AuIn (space group P63/mmc) was studied in DFT (PBEsol), where its volume equals 22 Å³ per atom.